Simulation summary

At the RPBE//r²SCAN+rVV10 level, the etch step (*N)HfF3 + HF(g) + H2O(g) → *NH + HfF4(g) + H2O(g) (HF breaking the last Hf-N back bond, with H2O as the proton's relay; once the site has reacted with 2 HF; Hf in place of the reacting Si atom; the site also has a dative bond to *NH2) on (0001) face of beta-Si₃N₄ carrying 6.0 NH₂ and 6.0 NH groups per square nanometer (A_cell = 1.50 nm²) (remark: r2SCAN+rVV10 missed its lab check on barriers; a higher saddle may lie on the way) shows a forward barrier from the adsorbed state of 1.22 eV, a transition state energy ETS referenced to the free reactants of 0.51 eV, a reverse barrier from the adsorbed products of 1.51 eV and an overall Ea (max. rise from any state to a later one, incl. desorption) of 1.22 eV.

According to r²SCAN+rVV10, the reaction O-Mn(EtCp)* + NH3 → O-Mn(NH2)* + EtCpH (co-reactant's ligand exchange; following O-H* + Mn(EtCp)2 → O-Mn(EtCp)* + EtCpH; the grafted Mn is bonded to one O and one OH of the surface) on α-cristobalite SiO₂(101) terminated by 4.9 non-geminal single silanol groups per nm² (in-plane supercell area 1.63 nm²) (remark: this method missed its lab check on barriers; a lower path may exist) has an Ea (relative to the adsorbed state) of 1.35 eV and a relative energy of the transition state (zero = separated reactants) of 0.40 eV.

At the rev-vdW-DF2//r²SCAN+rVV10 level, the reaction O-H* + ZnEt2 → O-ZnEt* + C2H6 (first ligand exchange) on Ge(100)-(2×1), with one OH and one H on each dimer, and every OH on the same side of the row (1.28 nm² cell) (remark: r2SCAN+rVV10 missed its lab check on barriers) shows an Ea (relative to the adsorbed state) of 0.74 eV, a relative energy of the transition state (zero = separated reactants) of 0.08 eV, a reverse barrier from the adsorbed products of 1.51 eV and an effective energy barrier including the desorption step (largest climb from any state to any later state) of 0.74 eV.

According to rev-vdW-DF2//r²SCAN+rVV10, the reaction O-H* + AlMe3 → O-AlMe2* + CH4 (first ligand exchange) on Si(111), with one OH on each top Si atom (A_cell = 1.15 nm²) (remark: r2SCAN+rVV10 missed its lab check on barriers) has a forward barrier from the adsorbed state of 0.47 eV, a transition state energy ETS referenced to the non-interacting reactants of -0.62 eV and a reverse barrier from the adsorbed products of 1.46 eV.